additional He atom in a-TiN, single cell, bottleneck of the minimum-barrier percolating pathway, d(Ti) = 1.86, 1.91, 2.22, 2.27 Å, no zero-point correction | PBEsol on rescaled r²SCAN geometries (remark: not checked against measurements; for H in metallic glasses such barriers are mostly above the measured ones; a learned potential made the glass) | activation energy of permeation (per atom, from He gas): 3.10 eV | activation energy of diffusion: 1.98 eV
additional O atom in a-W39Si23N38, in one cell, at the highest saddle of the easiest endless path, with nearby atoms Si 1.70, Si 1.76, Si 1.83, W 2.42 Å away, without zero-point energy | RPBE on rescaled r²SCAN geometries (remark: not checked against measurements; a cell of the glass isn't fully settled; the settled glass's own saddles weren't calculated, which makes the barrier unsure; a lower path may have been missed; for H in metallic glasses such barriers are mostly above the measured ones; a learned potential made the glass) | activation energy of permeation (per atom, from triplet O2 gas): 0.25 eV
an extra S atom in amorphous WN, in one cell, at the highest saddle of the easiest endless path, with nearby atoms N 2.17, W 2.25, W 2.26, W 2.58, W 2.64, W 2.84 Å away, without zero-point energy | RPBE on rescaled r²SCAN geometries (remark: not checked against measurements; an unconverged hop may be higher; for H in metallic glasses such barriers are mostly above the measured ones; a learned potential made the glass) | activation energy of permeation (per atom, from triplet S2 gas): 3.39 eV
additional He atom in a-Ta2N, one structural model, bottleneck (highest saddle) of the easiest percolating pathway, distances to Ta: 1.82, 2.05, 2.19 Å, zero-point energy neglected | r²SCAN (remark: not checked against measurements; one hop may have a higher saddle; for H in metallic glasses such barriers are mostly above the measured ones; a learned potential made the glass) | activation energy of permeation (per atom, from He gas): 4.02 eV